{"formula": "MgNiF6", "sg": "R-3", "xc": "r²SCAN+U", "ρ_calc [g cm⁻³]": 3.73, "energy above the lowest-energy combination of other phases [meV/atom]": -45}
{"formula": "Na3PO4 (trisodium phosphate)", "sg": "Pnma", "xc": "r²SCAN+rVV10", "ΔE_f [eV per atom]": -2.4, "experimental value": "Na3PO4 (P-421c): formation enthalpy -1917.4 kJ/mol (298 K)"}
{"formula": "K2W4O13 (potassium tetratungstate)", "sg": "P6", "xc": "LDA", "ΔE_f [eV per atom]": -2.5}
{"formula": "Na8PdBi7Sb2", "sg": "Pm", "case": "wavelength: 633, thickness: 10", "xc": "r²SCAN", "a*": 1, "CIE b*": 3, "C*_ab": 3, "flat-surface solar absorptance [%]": 33, "visible light transmission (VLT) at 10 nm film thickness [%]": 61, "energy width of the hyperbolic regime [eV]": 1.71}